r2SCAN shifted to the HSE06 gap gives RbRuAsO6 in P312, No. 149 a RI at 589 nm (polarization ⊥ c) of 2.75 and a real part of the refractive index for E ∥ c at 589 nm of 2.13.

r2SCAN gives Ti4InC2Bi in P-6m2, No. 187 a density of states at the Fermi level with spin-orbit coupling of 0.39 per eV per atom.

r2SCAN predicts that RbCa(CO3)2 in C2/c, No. 15 has a nearest-neighbour C–O distance of 1.27 Å, a nearest-neighbour Ca–O distance of 2.34 Å and a nearest-neighbour Rb–O distance of 2.86 Å.

GW (G0W0 from r2SCAN) predicts that CdZnSi2P4 in I-4, No. 82 has a calculated band gap of 2.25 eV.

r2SCAN predicts that CaTeO4 in P21/c, No. 14 has an electron effective mass m* of 0.53 mₑ.

r2SCAN gives LaCu3S3 in P-31m, No. 162 a mean La Bader volume of 20.4 Å³, a mean Cu Bader volume of 13.2 Å³ and a mean S Bader volume of 23.8 Å³.

r2SCAN gives HfCoRhSn in F-43m, No. 216 a mean Hf Bader volume of 13.1 Å³, a mean Co Bader volume of 14.0 Å³, a mean Rh Bader volume of 19.6 Å³ and a mean Sn Bader volume of 18.1 Å³.

r2SCAN predicts that Ag2Hf(BO3)2 in C2/m, No. 12 has a ΔEf of -2.22 eV/atom.

r2SCAN+rVV10 predicts that Rb2ZnCl4 in Pnma, No. 62 has a main component Vzz of the EFG tensor at Zn of 0.90 ×10²¹ V/m², a quadrupole asymmetry parameter for zinc of 0.85, a magnitude of e²qQ/h at the Zn site of 2.64 MHz and a highest Zn NQR frequency of 0.716 MHz.

r2SCAN+rVV10 gives Mn3SbTe3 in P63/m, No. 176 a DOS(EF) of 0.34 per eV per atom.

r2SCAN predicts that Ba3PtO5 in P4/mbm, No. 127 has a mean Ba Bader volume of 23.2 Å³, a mean Pt Bader volume of 18.9 Å³ and a mean O Bader volume of 14.5 Å³.

r2SCAN gives WMnPd6 in P4/mmm a bare conduction-electron plasma energy Ep of 2.69 eV, a minimum Drude plasma frequency over polarization directions of 1.81 eV, a lowest plasmon excitation energy of 8.83 eV, a solar-weighted absorptance of an optically thick sample of 36 %, a visible light transmittance of a 10 nm film of 12 % and a hyperbolic bandwidth of 0.00 eV.